Calculated properties

HISS run on O dangling bond with one Ge backbond close to the interface of GeO2 on Ge(111), 5.3 Å deep in a-GeO2, measured from interface 2 (remark: one site in one model; shallow levels aren't counted) finished: single stable charge state over the full range of EF in the Ge gap = -1 e